First-principles data

According to GGA-PBEsol, TiPtRhZn (I4̄m2, #119) has a calculated E_g of 0.00 eV. According to DD-r2SCANH, ordered Rb₀.₅K₀.₅HCl₂ (I422, #97) has a calculated E_g of 8.92 eV. According to DD-RSH-CAM+SOC, tantala (Ta₂O₅) (Cmmm, #65) (+2.4% biaxial strain in the (100) plane) has a calculated E_g of 4.64 eV. In experiments on unstrained Ta2O5 (phase not stated), the band gap is 3.9 eV. According to GGA-PBEsol, Ba₂CN₂O (R3̄m, #166) has a calculated E_g of 2.84 eV.